Calculated properties

r²SCAN gives CaPb2WO6 (space group P21/c) an electrons per atom (filled shells, Pb 6s) of 1.9, a band centre from the valence band top (filled shells, Pb 6s) of -5.86 eV, an electrons per atom (filled shells, Pb 6p) of 0.9, a band centre from the valence band top (filled shells, Pb 6p) of -3.34 eV, an electrons per atom (filled shells, W 5d) of 3.0 and a band centre from the valence band top (filled shells, W 5d) of -4.56 eV.